Calculated properties

Within r²SCAN, a Fe–F defect pair (Fe_Ga–Fᵢ) in hexagonal gallium mononitride (net spin 4 μB at charge 0 and 5 μB at charge -1) (remark: the same atoms are lower as another defect; such values missed their lab check) is found to have a relaxation energy (charge 0, from the geometry of charge -1) of 0.57 eV, a Huang Rhys factor (charge 0, from the geometry of charge -1) of 9.8, an effective phonon energy (charge 0, along the 0/-1 configuration coordinate) of 52 meV, a relaxation energy (charge -1, from the geometry of charge 0) of 0.64 eV, a Huang Rhys factor (charge -1, from the geometry of charge 0) of 12 and an effective phonon energy (charge -1, along the 0/-1 configuration coordinate) of 50 meV.

An O atom (bonded to 3 Ga; 3.27 Å from the defect) at interstitial H (charge -1; as a hydroxyl; nearest metals Ga at 2.4 Å, Ga at 2.4 Å, Ga at 2.5 Å, In at 2.6 Å and Ga at 2.8 Å) in amorphous In-Ga-Zn oxide (In:Ga:Zn = 1:4:1) was studied in r²SCAN (remark: not checked against measurements; a learned potential made the glass; metals trap two of the electrons, and in HSE06 such forms are almost never as stable as charge +1; includes a lasting rearrangement of the glass; without the cell's charged background, about 0.2 eV higher per unit of positive charge; with the core hole its sign may differ), where its initial-state O 1s binding-energy shift (relative to its element's mean in the defect-free film) equals 0.10 eV and its initial-state O 1s binding-energy shift (relative to the same atom without the defect) equals 0.33 eV.

A Si atom (bonded to 3 H and Si) of intact adsorbed Si2H6 on clean (1̄11) face of HfO₂ in the monoclinic phase (coverage 0.76 per nm²) was studied in r2SCAN+rVV10 (remark: at best metastable, as a reacted form is lower), where its shortest bond length Si-H equals 1.49 Å, its longest bond length Si-H equals 1.52 Å, its bond length Si-Si equals 2.40 Å and its height above the adsorbate-free surface's top heavy atom equals 2.0 Å.

a near-interface V_N in a pseudomorphic Al₀.₅Ga₀.₅N/GaN(0001) heterostructure (6.0 Å into the Al0.5Ga0.5N from interface 1, the Ga face, (0001), of GaN against Al0.5Ga0.5N, at a site bonded to 2 Al + 2 Ga) was studied in TASK (remark: one site in one model; one charge is only metastable; the same calculation in HSE06 missed its lab check), where its transition level above valence band of GaN (0/-1) equals 3.30 eV.

An O atom (bonded to 3 Ga; 2.61 Å from the defect) at an O vacancy (charge 0; the missing O was bonded to 3 Ga; nearest metals Ga at 1.6 Å, Ga at 1.6 Å, Ga at 2.7 Å, Ga at 3.1 Å and Ga at 3.6 Å) in a-Ga₂O₃ was studied in r²SCAN (remark: not checked against measurements; a learned potential made the glass; with the core hole its sign may differ), where its initial-state O 1s binding-energy shift (relative to its element's mean in the defect-free film) equals -0.49 eV and its initial-state O 1s binding-energy shift (relative to the same atom without the defect) equals -0.08 eV.

Within HSE06 on r2SCAN geometries, a Zn atom (bonded to 5 O; to 4 O without the defect; 4.00 Å from the defect) at an O vacancy (charge 0; the missing O was bonded to 1 Ga and 3 Zn; nearest metals Ga at 1.6 Å, Zn at 1.7 Å, Zn at 1.9 Å, Zn at 2.4 Å and Zn at 3.4 Å) in amorphous phase of In-Ga-Zn-O with 2:1:3 cation stoichiometry (remark: such values missed their lab check; a learned potential made the glass; the sign means little, as η is near 1) is found to have a quadrupole coupling C_Q of ⁶⁷Zn of -9.3 MHz.

Within one-shot HSE06 on r2SCAN+rVV10 orbitals and geometries, a slab model of the monoclinic ZrO₂ (001) surface (P21/c, free-standing, 6 cation layers) (2×1 cell, bare, doped with 2 N for O and 1 O vacancy per 54 Å² cell, dopants in the middle layers) (remark: not checked against measurements; the doped film is only metastable; the k-mesh can miss a band edge) is found to have an ionisation energy (face with the higher vacuum level) of 8.33 eV, an ionisation energy (face with the lower vacuum level) of 8.18 eV, an electron affinity (face with the higher vacuum level) of 3.85 eV, an electron affinity (face with the lower vacuum level) of 3.70 eV and a computed band gap (counting any surface states) of 4.48 eV.

Within LAK on r2SCAN geometries, an H atom (neighbours Zn at 1.66 Å (which has 3 O), In at 1.87 Å (5 O); nearest O at 2.69 and 2.70 Å) at an O vacancy holding one H (charge +1; as H on metal; the missing O was bonded to 1 In and 2 Zn; nearest metals Zn at 1.9 Å, In at 1.9 Å, Zn at 1.9 Å, Ga at 3.5 Å and Ga at 3.7 Å) in amorphous In-Ga-Zn oxide (In:Ga:Zn = 1:2:1) (remark: such values missed their lab check, which had only other elements; a learned potential made the glass; includes a lasting rearrangement of the glass) is found to have a quadrupole coupling C_Q of ²H of 0.077 MHz and a field-gradient asymmetry η of 0.10.

Within r²SCAN, ZnTe (space group F-43m) doped with 2.8×10²⁰ cm⁻³ N occupying 1.56% of the Te sublattice (periodic array of neutral dopants, at the undoped r2SCAN+rVV10 lattice, no spin-orbit coupling) (remark: not checked against measurements) is found to have a Fermi level below the valence band edge (undoped host with as many holes in jellium) of 0.102 eV.

Within ωB97X-D3(BJ), an intermediate of the gas-phase ligand exchange Ir(acac)(cod) + Al(CH3)3 → Ir(CH3)(cod) + Al(acac)(CH3)2 (singlet, with both the old and the new bonds; acac: acetylacetonate, cod: 1,5-cyclooctadiene) is found to have a Ir-O distance (bond that the reaction breaks) of 2.07 Å, a Ir-O Mayer bond order (bond that the reaction breaks) of 0.35, a Al-C distance (bond that the reaction breaks) of 2.44 Å, a Al-C Mayer bond order (bond that the reaction breaks) of 0.33, a Ir-C distance (bond that the reaction forms) of 2.11 Å and a Ir-C Mayer bond order (bond that the reaction forms) of 0.80.

Within PBEsol ΔSCF on r2SCAN+rVV10 geometries, a C atom (in C8H21HfN2O2; bonded to 2 H, O and C; one of 2 alike) of the adsorbed product of the step O-Hf(NEtMe)3* + glycol → O-Hf(NEtMe)2(OCH2CH2OH)* + HNEtMe (earlier: Hf(NEtMe)4 binds at O-H and loses NEtMe as HNEtMe) on α-cristobalite SiO2(101) with 4.9 single silanols per nm² (coverage 0.61 per nm²) (remark: not checked against measurements; the product may have lower forms) is found to have a core-level C 1s binding-energy shift (relative to C bonded to 2 H, O and C in gaseous glycol, a mean over 2 such atoms) of -0.08 eV.

Within rev-vdW-DF2, an ordered monolayer of the amine C12H27N (R-NH2 → RNH2*, R = dodecyl) on bare WC(0001), ending in W (3.9 molecules per nm², 2 per cell) (remark: this kind of calculation missed its lab check) is found to have a monolayer thickness (from the uncoated surface's top atom to the molecules', not counting H) of 12.6 Å.